DFT results

monoclinic Ag$_{4}$InBi$_{3}$Sb$_{4}$ (Pm) by OFR2 (remark: doubtful: it relaxed to a cell whose proportions differ from the given one's by over 8%) → density of states N(E) averaged over approximately E$_{F}$ ± 0.4 eV 0.397 states/eV per atom